rhombohedral PbGeTe2 (#166) by r2SCAN + spin-orbit coupling => spin splitting ΔEVB 0.00 meV, VB spin-splitting coefficient α 0.00 eV Å, CB spin splitting 0.00 meV, linear spin-splitting coefficient of the conduction band 0.00 eV Å
orthorhombic CaZnF4 (#36) by r2SCAN + spin-orbit coupling => spin splitting ΔEVB 3 meV, CB spin splitting 0.00 meV
monoclinic Sr2Nb2O7 (#12) by r2SCAN + spin-orbit coupling => spin splitting ΔEVB 0.00 meV, VB spin-splitting coefficient α 0.00 eV Å, CB spin splitting 0.00 meV, linear spin-splitting coefficient of the conduction band 0.00 eV Å
orthorhombic SnSeS (#31) by r2SCAN + spin-orbit coupling => spin splitting ΔEVB 0.00 meV, VB spin-splitting coefficient α 0.12 eV Å, CB spin splitting 14 meV, linear spin-splitting coefficient of the conduction band 0.40 eV Å
orthorhombic FrCuThS3 (#63) by r2SCAN + spin-orbit coupling => spin splitting ΔEVB 0.00 meV, VB spin-splitting coefficient α 0.00 eV Å, CB spin splitting 0.00 meV, linear spin-splitting coefficient of the conduction band 0.00 eV Å
AgCdTeBr (R3m) by r2SCAN + spin-orbit coupling => spin splitting ΔEVB 0.00 meV, CB spin splitting 0.00 meV, linear spin-splitting coefficient of the conduction band 0.08 eV Å
monoclinic IrSb3S6 (#11) by r2SCAN + spin-orbit coupling => spin splitting ΔEVB 0.00 meV, VB spin-splitting coefficient α 0.00 eV Å, CB spin splitting 0.00 meV, linear spin-splitting coefficient of the conduction band 0.00 eV Å
Na3(CO3)Cl (R-3c) by r2SCAN + spin-orbit coupling => spin splitting ΔEVB 0.00 meV, VB spin-splitting coefficient α 0.00 eV Å, CB spin splitting 0.00 meV, linear spin-splitting coefficient of the conduction band 0.00 eV Å
rhombohedral BaSn2I6 (#166) by r2SCAN + spin-orbit coupling => spin splitting ΔEVB 0.00 meV, VB spin-splitting coefficient α 0.00 eV Å, CB spin splitting 0.00 meV, linear spin-splitting coefficient of the conduction band 0.00 eV Å
monoclinic Li3TaO4 (#13) by r2SCAN + spin-orbit coupling => spin splitting ΔEVB 0.00 meV, VB spin-splitting coefficient α 0.00 eV Å, CB spin splitting 0.00 meV, linear spin-splitting coefficient of the conduction band 0.00 eV Å
trigonal Ba6N3I2Cl (#164) by r2SCAN + spin-orbit coupling => spin splitting ΔEVB 0.00 meV, VB spin-splitting coefficient α 0.00 eV Å, CB spin splitting 0.00 meV, linear spin-splitting coefficient of the conduction band 0.00 eV Å
C7H7N3O2 (Pc) by r2SCAN + spin-orbit coupling => spin splitting ΔEVB 0.00 meV, CB spin splitting 0.00 meV